Formula & Symmetry & Method & R at λ = 450 nm [%] & R at λ = 550 nm [%] & R at λ = 633 nm [%] & R at λ = 650 nm [%] \\
\hline
HfCuGa$_2$ & Cmcm, no. 63 & DFT (r2SCAN) & 51 & 48 & 51 & 52 \\
DyMgAg & P-62m & DFT (r2SCAN) & 57 & 68 & 68 & 68 \\
Ca$_2$Pd$_4$GaSi$_3$ & P-4m2, no. 115 & DFT (r2SCAN) & 61 & 71 & 67 & 67 \\
Y6BiSe5 & C2/m & r2SCAN+rVV10 & 23 & 17 & 40 & 46 \\
HfIr$_6$Al$_5$ & Immm, no. 71 & DFT (r2SCAN) & 41 & 46 & 51 & 52 \\
ordered Pt$_2$Sn$_{0.5}$Ge$_{0.5}$ & C2/c, no. 15 & DFT (r2SCAN) & 53 & 57 & 58 & 59 \\
La$_2$PdCuGe$_4$ & Amm2, no. 38 & DFT (r2SCAN) & 46 & 52 & 54 & 54 \\
Ca$_3$Zn$_3$In$_8$ & Immm, no. 71 & DFT (r2SCAN) & 70 & 70 & 67 & 67 \\
Zr$_2$NiSiP & P6$_3$/mmc, no. 194 & DFT (r2SCAN) & 43 & 45 & 48 & 49 \\
Zr$_2$Pd$_9$Au & P4/mmm, no. 123 & DFT (r2SCAN) & 60 & 64 & 60 & 59 \\
Sc6Rh5Si & Cmmm & DFT (r2SCAN) & 31 & 38 & 53 & 56 \\
HfPd$_5$Ge & P4/mmm, no. 123 & DFT (r2SCAN) & 60 & 60 & 59 & 59 \\
Sr$_4$CuGa$_3$ & Pmm2, no. 25 & DFT (r2SCAN) & 47 & 46 & 51 & 52 \\
SrRhBi & P2$_1$/c, no. 14 & r2SCAN+rVV10 & 41 & 46 & 49 & 50 \\
Ti$_3$Ir & Immm, no. 71 & DFT (r2SCAN) & 52 & 59 & 61 & 61 \\
Sr$_2$LaSi$_6$ & P6/mmm, no. 191 & DFT (r2SCAN) & 37 & 57 & 66 & 68 \\
FeCu2Zn & P4mm & DFT (r2SCAN) & 49 & 53 & 62 & 64 \\
SrAgAl$_4$ & Cmcm, no. 63 & DFT (r2SCAN) & 68 & 68 & 69 & 69 \\
Pt$_7$Sn & Fm-3m, no. 225 & DFT (r2SCAN) & 60 & 67 & 67 & 67 \\
AgAuBi$_6$ & R-3, no. 148 & r2SCAN+rVV10 & 72 & 73 & 74 & 74 \\
Zr$_4$InN & P2/m, no. 10 & DFT (r2SCAN) & 50 & 50 & 54 & 55 \\
Cu$_4$Au$_3$Ga$_2$ & C2/m, no. 12 & DFT (r2SCAN) & 56 & 66 & 72 & 74 \\
LuNi$_2$Ge$_2$ & I4/mmm, no. 139 & DFT (r2SCAN) & 40 & 38 & 44 & 48 \\
Hf$_6$NiRh$_5$ & Immm, no. 71 & DFT (r2SCAN) & 33 & 40 & 53 & 56 \\